- tetragonal CoNi$_{3}$Ge$_{2}$ (space group P4mm, tetragonal), (001) biaxial strain, ε = +2.4%: PBEsol density of states within about 0.2 eV of the Fermi energy 0.733 states/eV per atom, energy relative to the unstrained structure 10.31 meV atom⁻¹, mean in-plane normal stress in the tension-positive convention 5.626 GPa